DFT results

GdRu2B2 (Fddd), (101) surface | DFT (r2SCAN) | workfunction 3.85 eV
Ac₃AlSe₆ (Cmc2₁, No. 36) | hybrid DFT (HSE06) | calculated band gap 2.83 eV
Cu₄Sn₂Sr (I4/mcm, No. 140), (100) facet | DFT (r2SCAN) | surface energy per unit area 0.90 J/m²
BaZrF6 (Cmme) | hybrid DFT (HSE06) | calculated smallest direct gap 8.77 eV
Ag₁₆Be₇Ge₈S₃₂Zn (I4̄, No. 82) | r²SCANh | calculated band gap 2.60 eV
Cu5Zn8 (I-43m) | DFT (PBEsol) | mass density 8.47 g/cm^3 | signed distance to the hull of all other phases (positive above) -15 meV atom⁻¹ | electronic density of states at the Fermi level N(EF) 0.16 per eV per atom
Sr7Ti12SnO32 (Cm) | hybrid DFT (HSE06) | calculated band gap with SOC 2.79 eV | mass density 4.37 g/cm^3 | signed distance to the hull of all other phases (positive above) 39 meV atom⁻¹
orthorhombic SiAs2 (Pbam), interstitial O | the study of a defect in DD-RSH-CAM (with r²SCAN+rVV10's lattice and size correction) | defect acceptor level above the VBM (DD-RSH-CAM) 1.46 eV | deepest defect level from the nearest band edge (DD-RSH-CAM) 0.13 eV